Compound  Case  Method  Remark  Result
bare GaAs(110)  surface Ga atom (bonded to 3 As, and to Cl of the adsorbate; 0.3 Å below the adsorbate-free surface's top heavy atom) beside reacted HCl (split into Cl (on Ga) and H (on As)), coverage 0.74 per nm²  r2SCAN on r2SCAN+rVV10 geometries  other products may be lower  Bader charge of Ga (ground state) 0.91 e; Bader charge of Ga (with the core hole, counting its charge) 0.89 e
gallium nitride  nitrogen-site selenium, charge +1, atom: Ga with 3 N at 1.91 Å and 1 Se at 2.32 Å, 2.3 Å from the defect  r2SCAN meta-GGA  -  Bader charge of Ga (ground state) 1.51 e; change in the Bader charge of Ga (from the perfect crystal) -0.10 e
beta-gallium(III) oxide  vacant oxygen site complexed with interstitial hydrogen, charge +1, on the O site with 3 Ga at 1.84 to 1.94 Å, atom: Ga with 1 H at 1.62 Å and 3 O at 1.84 to 1.86 Å, 1.6 Å from the defect  r2SCAN meta-GGA  the H fills the vacancy  Bader charge of Ga (ground state) 1.74 e; change in the Bader charge of Ga (from the perfect crystal) -0.17 e
clean amorphous InGaZnO4 surface  surface Ga atom (bonded to 3 O, and to C of the adsorbate; 1.0 Å below the adsorbate-free surface's top heavy atom) beside reacted AlEt3 (split into C4H10Al (on O) and C2H5 (on Ga)), adsorption density 0.86 nm⁻²  r2SCAN on r2SCAN+rVV10 geometries  one small patch, and a learned potential made the glass; other products may be lower  Bader charge of Ga (ground state) 1.67 e; Bader charge of Ga (with the core hole, counting its charge) 2.00 e
CuAu-type As2GaIn  gallium antisite on the arsenic site, ordered model with indium and gallium on alternate (001) planes (actual alloy mostly disordered), defect charge 0  r2SCAN meta-GGA  -  Bader charge of Ga (one atom 0.0 Å from the defect's centre) -0.05 e; Bader charge of Ga (mean over 2 atoms 2.4 Å from the defect's centre) 0.47 e; Bader charge of In (mean over 2 atoms 2.7 Å from the defect's centre) 0.54 e; Bader charge of As (mean over 6 atoms 3.9 Å from the defect's centre) -0.68 e; Bader charge of As (mean over 2 atoms 4.2 Å from the defect's centre) -0.69 e; Bader charge of In (mean over 2 atoms 4.5 Å from the defect's centre) 0.71 e
clean Ru(0001) surface  Ga atom (bonded to 3 Cl, and to 3 Ru of the surface) of intact adsorbed GaCl3, adsorption density 0.99 nm⁻²  r2SCAN on r2SCAN+rVV10 geometries  at best metastable, as a reacted form is lower  Bader charge of Ga (ground state) 1.16 e; Bader charge of Ga (with the core hole, counting its charge) 1.22 e; adsorbate's gain of Bader electrons with the core hole (which overstates the charge transfer) 0.88
single Ga atom on freestanding monolayer h-BN with a tetravacancy (one B and its three nearest neighbours missing)  as adsorbed  r2SCAN+rVV10  -  Bader charge of Ga 0.41 e; Hirshfeld moment of Ga 0.25 μB; net spin moment 1 μB; shortest Ga-B distance 2.49 Å; shortest Ga-N distance 2.55 Å